Simulation summary

Calculations on the neutral V_W defect (8-fold site) in NbW₃ intermetallic (Cmmm, no. 65) (36-atom cell, W-rich) with PET-OMat-S (machine-learned potential) yield a formation energy of 3.82 eV. Calculations on scandium zinc indium oxide (ScZnInO₄) (R3m, no. 160) with PBE (remark: without LO-TO splitting) yield a highest zone-center phonon frequency of 596 cm-1.